First-principles data

We ran r2SCAN meta-GGA on Mg2InTaN4 (I-42m, tetragonal) and found that its VB1–VB2 splitting is 0.21 eV.